DFT results

When La2SbSe [R-3m] is calculated with OFR2, the volume per atom is 31 Å³/atom.
When SnW4S3Se7 [P3m1] is calculated with rVV10 (remark: without LO-TO splitting), the top zone-centre optical mode is 319 1/cm.
We ran MS0 on Ti4C3N [P4/mmm] and found that its E_f is -1.2 eV per atom.
We ran v2-sregTM on strontium lanthanum tantalum oxide (Sr2LaTaO6) [C2/m] and found that its effective mass of electrons is 0.76 m₀.